DFT results

LaPtGa₆ (#123) by r2SCAN => E_f -0.65 eV atom⁻¹
La₁₂BiMg₃Al₅Se₂₇ (#1), V(Se)⁰ center, Se-rich by r2SCAN => formation energy 3.36 eV
Sr₈InSn₇O₂₄ (#2) by r2SCANh => E_f -2.41 eV atom⁻¹
SrCaO2 (R-3m) by DD-r2SCANH with spin-orbit coupling => calculated bandgap energy 6.28 eV